Computed values

rev-vdW-DF2 run on CH2CHNCH2_ads → CH2NCHCH_ads + H_ads on aluminum-terminated Ni2Al3(10-11) finished: C-H bond length in the transition state (breaking bond) = 1.67 Å, TS imaginary mode frequency with a frozen slab (absolute value) = 1107 cm⁻¹, net Bader charge of the adsorbate at the transition state = -2.25 e, E_ZPE(TS) − E_ZPE(IS) = -0.20 eV
rev-vdW-DF2 run on the reaction CH3CH2CH2* → CH3CHCH2* + H* on Hf/N-terminated HfN(100) finished: C-H bond length in the transition state (breaking bond) = 1.86 Å, TS imaginary mode frequency with a frozen slab (absolute value) = 518 cm⁻¹, net Bader charge of the adsorbate at the transition state = -0.63 e, E_ZPE(TS) − E_ZPE(IS) = -0.15 eV
rev-vdW-DF2 run on elementary step CH3CH2CH3* + * → CH3CHCH3* + H* on W(110) finished: C-H bond length in the transition state (breaking bond) = 1.57 Å, TS imaginary mode frequency with a frozen slab (absolute value) = 934 cm⁻¹, net Bader charge of the adsorbate at the transition state = -0.37 e, E_ZPE(TS) − E_ZPE(IS) = -0.16 eV
rev-vdW-DF2 run on reaction Rh(cod)(Cp)* + O* → Rh(cyclo[CCHCHCHCH])(cod)* + OH* on Rh(100), cod: 1,5-cyclooctadiene finished: C-H bond length in the transition state (breaking bond) = 1.48 Å, H···O distance in the TS geometry (bond making) = 1.16 Å, TS imaginary mode frequency with a frozen slab (absolute value) = 974 cm⁻¹, net Bader charge of the adsorbate at the transition state = -0.63 e, E_ZPE(TS) − E_ZPE(IS) = -0.12 eV